formula  case  functional  remark  result
InGaZnO4 in a low-density amorphous state at 5.53 g/cm³  Ga atom (bonded to 4 O; 3.21 Å from the defect) at an O vacancy (charge +2; the missing O was bonded to 2 In and 1 Ga; nearest metals In at 2.1 Å, In at 2.5 Å, Ga at 2.6 Å, Ga at 3.2 Å and Zn at 3.6 Å)  HSE06 on r²SCAN geometries  such values missed their lab check; a learned potential made the glass; includes a lasting rearrangement of the glass  quadrupole coupling C_Q of ⁷¹Ga 22.2 MHz
amorphous mixed oxide of indium, gallium and zinc in the atomic proportions 1:3:2  Ga atom (bonded to 4 O at 1.79 to 1.86 Å) (the lower in coupling of 2 such), defect-free, quenched sample 1  HSE06 on r²SCAN geometries  such values missed their lab check; a learned potential made the glass  quadrupole coupling C_Q of ⁷¹Ga -18.7 MHz
Ga2O3 in the amorphous phase  Ga atom (neighbours O at 1.94, 1.95, 1.95 and 2.05 Å; H at 1.62 Å; nearest metal Ga at 2.93 Å; 1.62 Å from the defect) at an O vacancy holding one H (charge -1; as H on metal; the missing O was bonded to 3 Ga; nearest metals Ga at 1.6 Å, Ga at 1.9 Å, Ga at 2.4 Å, Ga at 3.2 Å and Ga at 3.5 Å)  LAK on r²SCAN geometries  such values missed their lab check; a learned potential made the glass; metals trap two of the electrons, and in HSE06 such forms are almost never as stable as charge +1  quadrupole coupling C_Q of ⁷¹Ga 16.8 MHz; field-gradient asymmetry η 0.60
amorphous mixed oxide of indium, gallium and zinc in the atomic proportions 1:2:1  Ga atom (neighbours O at 1.83, 1.87 and 1.91 Å; H at 1.53 Å; nearest metal Ga at 3.13 Å; 1.53 Å from the defect) at an O vacancy holding one H (charge -1; as H on metal; the missing O was bonded to 1 In, 2 Ga and 1 Zn; nearest metals Ga at 1.6 Å, In at 1.8 Å, Ga at 2.1 Å, Zn at 2.6 Å and Zn at 3.6 Å)  r²SCAN  such values missed their lab check; a learned potential made the glass; metals trap two of the electrons, and in HSE06 such forms are almost never as stable as charge +1  quadrupole coupling C_Q of ⁷¹Ga -28.9 MHz; field-gradient asymmetry η 0.19
amorphous mixed oxide of indium, gallium and zinc in the atomic proportions 4:2:3  Ga atom (bonded to 4 O at 1.84 to 1.91 Å), defect-free, quenched sample 2  HSE06 on r²SCAN geometries  such values missed their lab check; a learned potential made the glass  quadrupole coupling C_Q of ⁷¹Ga 18.9 MHz
amorphous mixed oxide of indium, gallium and zinc in the atomic proportions 3:1:2  Ga atom (bonded to 4 O at 1.80 to 1.87 Å), defect-free, quenched sample 1  HSE06 on r²SCAN geometries  such values missed their lab check; a learned potential made the glass  quadrupole coupling C_Q of ⁷¹Ga -17.6 MHz